{"compound": "non-crystalline Al0.65Si0.35O0.855N0.547", "method": "r2SCAN with HSE06's shift", "remark": "a learned potential made the glass", "computed Tauc-plot optical bandgap [eV]": 5.08, "index of refraction at 633 nm": 1.803}
{"compound": "non-crystalline 42.3Ta2O5-33.8ZrO2-11.5Al2O3-12.3SiO2 (mol%)", "method": "r2SCAN+rVV10", "remark": "a learned potential made the glass", "mass density ρm [g/cm³]": 6.313, "tensile modulus [GPa]": 97.2, "average cation coordination": 5.48, "average bond distance [angstrom]": 1.968, "formation energy relative to the pure elements [eV per atom]": -3.17}
{"compound": "amorphous Hf52Y48 oxide", "method": "r2SCAN", "remark": "a learned potential made the glass", "zero-frequency dielectric constant": 19.3}
{"compound": "amorphous In30Zn29Sn27Ge14 oxide", "method": "r2SCAN with HSE06's shift", "remark": "a learned potential made the glass", "index of refraction at 633 nm": 2.032}
{"compound": "non-crystalline As8Ge5Se87", "method": "r2SCAN+rVV10", "remark": "a learned potential made the glass", "mass density ρm [g/cm³]": 4.210, "tensile modulus [GPa]": 11.3, "CN_avg": 2.18, "average bond distance [angstrom]": 2.377, "formation energy relative to the pure elements [eV per atom]": 0.0279}
{"compound": "non-crystalline 78GeO2·22SiO2", "method": "r2SCAN with HSE06's shift", "remark": "a learned potential made the glass", "computed Tauc-plot optical bandgap [eV]": 5.14, "index of refraction at 633 nm": 1.603}
{"compound": "non-crystalline Ge25Te40Se21S14", "method": "r2SCAN with HSE06's shift", "remark": "a learned potential made the glass", "index of refraction at 1550 nm": 3.425}
{"compound": "non-crystalline 78.9SiO2-14.3La2O3-6.9ZrO2 (mol%)", "method": "r2SCAN", "remark": "a learned potential made the glass", "zero-frequency dielectric constant": 9.76}